Simulation summary

- bare W(110), bis(ethylcyclopentadienyl)ruthenium adsorbed on a full inhibitor layer of butanethiol (bound by BuSH → C4H9* + S* + ½ H2; 2.7 per nm²), 1.48 nm² cell: r2SCAN+rVV10 minimum C(molecule)–H(inhibitor) distance 2.54 Å, z(Ru, precursor) − z(top heavy atom, undisturbed layer) 1.9 Å, net Bader charge on the adsorbed molecule 0.01 e
- vacuum-separated Hf0.5Zr0.5O2 (100) slab containing 6 cation planes and constructed from the antipolar orthorhombic structure (space group Pbca), indexing cell: 10.0 × 5.2 × 5.1 Å, cation order: alternating Hf/Zr planes, surface cell: 2×1, adsorbates: none: one-shot HSE06 on r2SCAN+rVV10 orbitals and geometries (remark: this method missed its lab check; the k-mesh can miss a band edge) ionization energy (IE) from the bulk VBM to the mean vacuum level of the two faces 9.27 eV
- clean Ag(111) surface after uptake of 4.6 Cl atoms/nm², 0.86 nm^2 surface supercell: r2SCAN+rVV10 (remark: from a provisional projection) mean Cl-Ag ICOHP (added Cl bonded to 3 Ag, in an hcp hollow) -0.94 eV, mean Cl-Ag bond order ICOBI (added Cl bonded to 3 Ag, in an hcp hollow) 0.15
- Ru (0001), bare, reaction [C6H17N2Si]* + HfI4 → I* + [C6H17N2Si]HfI3* at a full inhibitor layer of bis(dimethylamino)dimethylsilane (bound by SiMe2(NMe2)2 → SiC6H17N2* + ½ H2; 1.9 per nm²), simulation cell cross-section 1.57 nm²: r2SCAN+rVV10 (remark: not checked against measurements; a higher saddle may lie on the way; an unconfirmed saddle) ΔE‡ relative to the separated reactants 0.01 eV, ETS − EIS, with the adsorbed state as initial state (IS) 0.51 eV